r²SCAN+rVV10 predicts that InSbSe (Pm) has an electron effective mass m* of 0.36 m_e.
r²SCAN+rVV10 gives C4H3AgN2O (P21/c) an electron effective mass m* of 2.40 m_e.